Calculations on a surface Al atom (bonded to 5 O, and to N of the adsorbate; 1.9 Å below the adsorbate-free surface's top heavy atom) beside intact adsorbed HNMe2 on amorphous Al$_2$O$_3$ with a surface OH density of 7.2 nm⁻² (at a coverage of 0.90/nm²) with r2SCAN ΔSCF on r2SCAN+rVV10 geometries (remark: one small patch, and a learned potential made the glass; the surface is metastable, as it has a lower form) yield an Al 2p3/2 relative binding energy (substrate line set to zero) of 0.54 eV, an initial-state contribution to the Al 2p3/2 core-level shift relative to the substrate peak of 0.46 eV and a final-state (screening) contribution to the Al 2p3/2 binding energy shift from the substrate line of 0.08 eV.